Q: What does r2SCAN+rVV10 give for the reaction O-H* + Ti(NMe2)4 → O-Ti(NMe2)3* + HNMe2 (Ti(NMe2)4 = tetrakis(dimethylamido)titanium) at a full inhibitor layer of bis(dimethylamino)dimethylsilane (bound by SiMe2(NMe2)2 + H* → SiC4H12N* + C2H7N; 2.1 per nm²) on amorphous SiO2 with 4.1 OH per nm² (1.45 nm² cell) (remark: an unconfirmed saddle; one patch of a glass that a learned potential made; the slab has a lower form)?
A: The TS bond length of the reacting H–N pair is 1.26 angstrom, the TS bond length of the reacting Ti–O pair is 3.66 angstrom, the TS bond length of the reacting O–H pair is 1.22 angstrom and the TS bond length of the reacting Ti–N pair is 2.05 angstrom.

Task: estimate the r2SCAN+rVV10 result for the reaction [C4H10N]H* + HfCp(NMe2)3 → [C4H10N]Hf(C5H5)(NMe2)2* + HNMe2 (HfCp(NMe2)3 = (cyclopentadienyl)tris(dimethylamido)hafnium) at a full inhibitor layer of butylamine (bound by BuNH2 → C4H11N*; 1.7 per nm²) on amorphous Si3N4 with 4.3 NH2 and 4.3 NH per nm² (1.16 nm² cell) (remark: an unconfirmed saddle; one patch of a glass that a learned potential made; other bonds change too; the slab has a lower form).
Answer: shorter of the two reacting H-N distances at the TS 1.25 angstrom, longer of the two reacting H-N distances at the TS 1.34 angstrom, shorter of the two reacting Hf-N distances at the TS 2.32 angstrom and longer of the two reacting Hf-N distances at the TS 2.35 angstrom

Task: estimate the r2SCAN+rVV10 result for the reaction O-H* + Hf(NMe2)4 → O-Hf(NMe2)3* + HNMe2 (Hf(NMe2)4 = tetrakis(dimethylamido)hafnium) at a full inhibitor layer of hexafluoroacetylacetone (enol) (bound by Hhfac + OH* → C5HO2F6* + H2O; 2.5 per nm²) on amorphous HfO2 with 6.7 OH per nm² (1.19 nm² cell) (remark: a surface atom is drawn up, over an unknown barrier; an unconfirmed saddle; one patch of a glass that a learned potential made).
Answer: TS bond length of the reacting H–N pair 1.41 angstrom, TS bond length of the reacting Hf–O pair 2.69 angstrom, TS bond length of the reacting O–H pair 1.11 angstrom and TS bond length of the reacting Hf–N pair 2.21 angstrom

Task: estimate the r2SCAN+rVV10 result for the reaction [C6H5N]H* + Hf(NMe2)4 → [C6H5N]Hf(NMe2)3* + HNMe2 (Hf(NMe2)4 = tetrakis(dimethylamido)hafnium) at a full inhibitor layer of aniline (bound by aniline → C6H6N* + ½ H2; 1.9 per nm²) on Ru (0001), bare (slab cell with a surface area of 1.57 nm²).
Answer: shorter of the two reacting H-N distances at the TS 1.32 angstrom, longer of the two reacting H-N distances at the TS 1.33 angstrom, shorter of the two reacting Hf-N distances at the TS 2.27 angstrom and longer of the two reacting Hf-N distances at the TS 2.39 angstrom